Calculated properties

* AlAsSiS (P3m1, trigonal): LAK absorption edge at α = 10 μm⁻¹ 3.207 eV, optical reflectivity at a wavelength of 589 nm 23.53 %, real part of the complex refractive index at 589 nm 2.884, k (589 nm) 0.000, real part of the complex refractive index at 193 nm 2.421, k (193 nm) 1.823
* LiAgHgSnS3Te (P1, triclinic): r²SCAN atomic volume 26 Å3/atom
* Hg4As3P5 (P1, triclinic): r²SCAN hole eff. mass (directional harmonic avg.) 0.490 m_0
* MnCo2InN (P4/mmm), +1.6% uniaxial strain along [001], other dimensions held: HSE magnetization M 1.2 μB/atom
* CH6F6N3As (R-3m, rhombohedral): HSE06+D3 ρ 2.505 g/cm3, mean NN distance 1.327 angstrom, unit-cell parameter a 8.395 angstrom, lattice parameter c 16.23 angstrom, average nearest-neighbor distance at the 6-coordinate As site 1.741 angstrom
* HfSn2Se6 (C2/m, monoclinic): r2SCAN+D3(BJ) unit-cell parameter a 14.05 angstrom, unit-cell parameter b 3.792 angstrom, lattice parameter c 9.184 angstrom, ρ 6.276 g/cm3, mean NN distance 2.688 angstrom, lattice parameter β (conventional cell) 105.8 deg
* K2LiGaF6 (Fm-3m): r²SCAN electron effective mass m* 0.69 m_0
* CaIn2GeO6 (R3, rhombohedral), R3 order with 80% unlike pairs: HSE (remark: doubtful: it includes the strain energy of another functional's geometry) E_rel (reference: R-3 ordering, 40% unlike pairs) -17.56 meV per atom
* Rh7Sn (Fm-3m): GGA-PBEsol atomic volume 14 Å3/atom
* Ba2Pt6Si (C2/m, monoclinic), on the lattice of Ca2Pt6Si: GGA-PBEsol DOS near E_F (about ±0.2 eV) 0.292 states/eV per atom
* LuYAsSb (R3m, rhombohedral): HSE DOS near E_F (about ±0.2 eV) 0.096 states/eV per atom, arithmetic mean of the Voigt and Reuss shear moduli 48.51 GPa, polycrystalline Young's modulus (Hill) 119.0 GPa, c11 131.3 GPa, c12 35.49 GPa, c13 48.94 GPa
* FeNb2S6 (Cm), +1.6% uniaxial strain along [010]: MS0 (remark: doubtful) electron effective mass m* 0.52 m_0